orthorhombic Rb₂CuSb (Cmcm, No. 63) by r²SCAN => calculated minimum vertical gap between the valence and conduction bands 1.51 eV, calculated band gap including spin-orbit coupling 1.47 eV